First-principles data

Compound & Case & Method & Remark & Ead (negative values indicate attraction to the surface) [eV] \\
\hline
AlCl3 adsorbed on α-quartz SiO2(10-10) with 7.6 vicinal silanols per nm² & not dissociated, surface concentration 0.76E14 cm-2 & RPA+rSE@PBEsol//r2SCAN+rVV10 & not checked against measurements; counts from the monomer, though the vapour can be largely dimers & -1.63 \\